First-principles data

* AuIrS2 (P2/c): r2SCAN + spin-orbit coupling spin-orbit-induced spin splitting in the valence band 0.00 meV, k-linear spin-splitting coefficient of the valence band 0.00 eV Å, spin splitting Δ_CB 0.00 meV, linear spin-splitting coefficient of the conduction band 0.00 eV Å
* Ba5In2 (C2/c): r2SCAN total magnetic moment per atom 0.00 Bohr magnetons per atom
* ScZrAg6 (Pmm2): r2SCAN absolute value of the nuclear quadrupole coupling constant of zirconium 12.5 MHz, highest Zr NQR frequency 3.67 MHz
* Zr4MnNiAs2 (Pm): r2SCAN Ni–As nearest-neighbor distance 2.42 Å, Mn–As nearest-neighbor distance 2.48 Å, Zr–Ni nearest-neighbor distance 2.70 Å, Zr–Mn nearest-neighbor distance 2.75 Å